{"formula": "reaction Mo((CH3)3CN)2Cl2* → Mo((CH3)3CN)2Cl* + Cl* on Mo(110) precovered with 3.4 C2H5 per nm²", "case": "1.75 nm² cell", "xc": "r2SCAN+rVV10//rev-vdW-DF2", "remark": "the same calculation in rev-vdW-DF2 missed its lab check on clean surfaces' barriers; the saddle has no imaginary mode on a rigid slab; the clean surface's value is doubtful", "ETS(covered) − ETS(clean), both relative to the gas phase [eV]": 1.61}
{"formula": "OH-covered monoclinic HfO₂(-111) (2.3 terminal OH nm⁻², 2.3 bridging OH nm⁻²)", "case": "band of the bend of OH bonded to two Hf (the highest in wavenumber of 3 such; one mode per cell) at the reacting site after the step O-H* + Si2Cl6 → O-Si(SiCl3)Cl2* + HCl (SiCl3 = trichlorosilyl), 1.3 nm² cell", "xc": "rev-vdW-DF2", "remark": "such values missed their lab check in r2SCAN+rVV10; the product may have lower forms", "wave number (harmonic) [cm-1]": 1033}
{"formula": "adatom–rest-atom Si(111)(2×2) dosed from the pristine state to 2.0 adsorbed HBr per nm²", "case": "1.53 nm² cell", "xc": "r2SCAN+rVV10", "remark": "a rebuilt layer, which a real surface needn't reach; from a provisional projection", "bond-averaged H-Si ICOHP for added H atoms with Si coordination number 1 [eV]": -5.97, "mean hydrogen–silicon bond order (ICOBI) for added hydrogen bound to 1 Si": 0.94}
{"formula": "previously bare (111) facet of bixbyite-phase In₂O₃ on which O atoms at an areal density of 5.1 nm⁻² have each been replaced with 2 F", "case": "1.78 nm² cell", "xc": "r2SCAN+rVV10", "remark": "a rebuilt layer, which a real surface needn't reach", "number of severed backbonds in the slab cell": 3}
{"formula": "a-SiO₂ surface at a coverage of 4.1 OH/nm²", "case": "band of the scissor of CH2 bonded to two C (mixed with the antisymmetric deformation of CH3 bonded to C; one mode per cell) at the reacting site after the step O-H* + O-Si(nPr)Cl2* → (O)2Si(nPr)Cl* + HCl (earlier: Si(nPr)Cl3 binds at O-H and loses Cl as HCl), 1.5 nm² cell", "xc": "DFT-PBEsol", "remark": "such values missed their lab check in r2SCAN+rVV10; one small patch, and a learned potential made the glass; the product may have lower forms", "wave number (harmonic) [cm-1]": 1415}
{"formula": "monoclinic zirconium oxide", "case": "Ca_Zr-Al_Zr complex, charge -3, atom: O with 1 Al at 1.83 Å, 1 Zr at 2.02 Å and 1 Ca at 2.33 Å, 1.8 Å from the defect", "xc": "PBEsol ΔSCF on r2SCAN geometries", "remark": "such values missed their lab check", "O 1s XPS chemical shift vs. the equivalent site in the defect-free crystal [eV]": -1.19, "O 1s core-level binding energy shift relative to the average over O sites in the perfect crystal [eV]": -1.42}
{"formula": "reaction Ru(CH2CHCHCH2)(PhEt)(g) + 9 H2(g) → Ru(s) + 7/2 C2H4(g) + 5 CH4(g)", "case": "PhEt: ethylbenzene", "xc": "r2SCAN+rVV10//rev-vdW-DF2", "remark": "this method missed its lab check, putting depositions too far uphill", "reaction energy (electronic) [eV]": -5.45, "Gibbs free energy change at 200 °C for gaseous reactants and products each at 1 bar [eV]": -4.27, "Gibbs free energy change at 300 °C for gaseous reactants and products each at 1 bar [eV]": -4.28, "Gibbs free energy change at 400 °C for gaseous reactants and products each at 1 bar [eV]": -4.25}
{"formula": "reaction Al(CH3)3* → Al(CH3)2* + CH3* on Rh(111) precovered with 1.3 hfac per nm²", "case": "1.57 nm² cell, hfac: hexafluoroacetylacetonate", "xc": "harmonic transition-state theory on optB88-vdW//rev-vdW-DF2", "remark": "the same calculation in rev-vdW-DF2 missed its lab check on clean surfaces' barriers; may be too fast, as any rise to the separated fragments isn't counted", "log10 of the reactive sticking coefficient at 300 °C, neglecting site blocking by the layer": 0.0}
{"formula": "3C-carborundum", "case": "Zn_Si center, net spin 1 μB at charge -1 and 0 μB at charge -2", "xc": "DFT-HSE06", "remark": "such values missed their lab check", "full width at half maximum of the emission band at 0 K for electron capture at charge -1 [eV]": 0.39, "emission linewidth at 0 K for hole capture by the -2 charge state [eV]": 0.34}